rhombohedral TaNb2VN4 [No. 160], at p = 3 GPa
functional: PBEsol
DOS within ~0.2 eV of E_F: 0.594 states/eV per atom

tetragonal ordered W0.5Mo0.5O3 [No. 129]
functional: LDA
volume per atom: 14 Å3/atom